Computed values

| Formula | Symmetry | Case | Method | Remark | Result | lab value |
|---|---|---|---|---|---|---|
| cadmium mercury bromide (CdHgBr4) | #12 | - | PBE+D3(BJ) | - | hole eff. mass (directional harmonic avg.) 0.979 mₑ; Voigt–Reuss–Hill shear modulus 7.59 GPa; VRH Young's modulus 20.13 GPa; Poisson's ratio (Voigt–Reuss–Hill average) 0.326 | - |
| barium calcium magnesium phosphide (BaCaMg4P4) | #10 | +3% biaxial strain in the (100) plane, other dimensions held | r²SCAN | - | hole eff. mass (directional harmonic avg.) 0.395 mₑ; strain energy Es 17.86 meV per atom; average in-plane stress (σxx + σyy)/2 (tensile > 0) 3.871 GPa | - |
| LiAsO3 | #167 | +1% biaxial strain in the (0001) plane | GGA-PBEsol | doubtful | hole eff. mass (directional harmonic avg.) 1.446 mₑ | - |
| PbGa2O4 | Cc | +1.5% biaxial strain in the (001) plane, other dimensions held | DFT-LDA | doubtful | hole eff. mass (directional harmonic avg.) 2.385 mₑ | - |
| YAlGa2N4 | I-4 | +1.6% uniaxial strain along [001], other dimensions held | optB88-vdW | - | hole eff. mass (directional harmonic avg.) 1.829 mₑ | - |
| tungsten molybdenum oxide (WMo3O12) | #6 | +1.8% shear strain between [100] and [001] | rev-vdW-DF2 | doubtful | hole eff. mass (directional harmonic avg.) 1.830 mₑ | - |
| tin zirconium sulfide (Sn2ZrS6) | #164 | on the lattice of Sn2PtS6 | GLLB-SC | doubtful | hole eff. mass (directional harmonic avg.) 0.548 mₑ | - |
| zinc-blende CdS | #216 | - | GLLB-SC | - | hole eff. mass (directional harmonic avg.) 0.380 mₑ | CdS (wurtzite, zincblende): hole mass = 0.8 m_e (300 K) |
| B6P5N | #8 | +1.5% shear strain between [100] and [010] | GGA-PBEsol | - | hole eff. mass (directional harmonic avg.) 0.311 mₑ; strain energy Es 1.357 meV per atom; σ_shear 2.762 GPa | - |
| MgGeO3 | #99 | - | DFT-LDA | doubtful | hole eff. mass (directional harmonic avg.) 1.143 mₑ | - |
| NaAgCl2 | P3m1 | - | r²SCAN | doubtful | hole eff. mass (directional harmonic avg.) 1.573 mₑ | - |
| scandium lead tantalum oxide (ScPb2TaO6) | #123 | - | optB86b-vdW | doubtful | hole eff. mass (directional harmonic avg.) 0.501 mₑ | - |
| strontium lead tin oxide (Sr2PbSnO6) | #87 | - | GGA-PBEsol | doubtful | hole eff. mass (directional harmonic avg.) 2.481 mₑ | - |
| GaInN2 | Pmc21 | - | GGA-PBE | - | hole eff. mass (directional harmonic avg.) 0.143 mₑ | - |
| calcium lead oxide (Ca2PbO4) | #55 | - | r2SCAN+D3(BJ) | - | hole eff. mass (directional harmonic avg.) 1.795 mₑ | - |
| Hf2IrAgSn2 | R3m | +1.6% uniaxial strain along [1-100] | DFT-LDA | - | hole eff. mass (directional harmonic avg.) 0.409 mₑ; strain energy Es 2.744 meV per atom; applied uniaxial stress (σ > 0 for tension) 2.721 GPa | - |
| BaSr2MgGe2O8 | #164 | - | PW91 | doubtful | hole eff. mass (directional harmonic avg.) 1.823 mₑ | - |
| hafnium tungsten oxide (HfWO5) | #26 | on the lattice of TiWO5 | r²SCAN | doubtful | hole eff. mass (directional harmonic avg.) 4.205 mₑ | - |
| lead selenide (PbSe) | - | sheet, -1% uniaxial strain in its plane, at right angles to a shortest lattice vector | DFT-LDA | - | hole eff. mass (directional harmonic avg.) 0.111 mₑ | - |
| tantalum nitride (Ta3N5) | #44 | - | r²SCAN | - | hole eff. mass (directional harmonic avg.) 0.604 mₑ | - |
| gallium aluminum oxide (Ga3AlO6) | #8 | - | GGA-PBEsol | doubtful | hole eff. mass (directional harmonic avg.) 3.175 mₑ | - |
| gallium aluminum phosphide (Ga7AlP8) | #115 | +2.4% biaxial strain in the (001) plane, other dimensions held | GGA-PBEsol | - | hole eff. mass (directional harmonic avg.) 0.203 mₑ; strain energy Es 13.35 meV per atom; average in-plane stress (σxx + σyy)/2 (tensile > 0) 4.199 GPa | - |
| tantalum niobium oxide (TaNbO5) | #26 | - | LDA+U | doubtful | hole eff. mass (directional harmonic avg.) 4.870 mₑ | - |
| Ga4Al2SbPAs4 | #5 | +1% biaxial strain in the (001) plane | DFT-LDA | - | hole eff. mass (directional harmonic avg.) 0.090 mₑ | - |
| Mg2ZnO3 | P-6m2 | -1% biaxial strain in the (0001) plane | mBJ | - | hole eff. mass (directional harmonic avg.) 2.634 mₑ | - |
| PbO | - | sheet, +1% biaxial strain in its plane | GLLB-SC | - | hole eff. mass (directional harmonic avg.) 1.824 mₑ | - |
| In3AlP2As2 | #8 | - | vdW-DF-C09 | - | hole eff. mass (directional harmonic avg.) 0.126 mₑ | - |
| hafnium zirconium oxide (HfZrO4) | #11 | +1.12% shear strain between [001] and [010] | GGA-PBE | doubtful | hole eff. mass (directional harmonic avg.) 1.601 mₑ | - |
| strontium zirconium tin oxide (Sr3ZrSn2O9) | #65 | +2% biaxial strain in the (010) plane | GGA-PBEsol | doubtful | hole eff. mass (directional harmonic avg.) 1.177 mₑ; strain energy Es 9.413 meV per atom | - |
| Cd2Zn3S3Se2 | R3m | -0.8% biaxial strain in the (0001) plane | WC | - | hole eff. mass (directional harmonic avg.) 0.341 mₑ | - |
| Hf3SSe5 | #146 | -0.5% biaxial strain in the (0001) plane | SCAN | - | hole eff. mass (directional harmonic avg.) 0.284 mₑ | - |
| Al4P2AsSb | Pmm2 | - | PBE+D3(BJ) | - | hole eff. mass (directional harmonic avg.) 0.368 mₑ | - |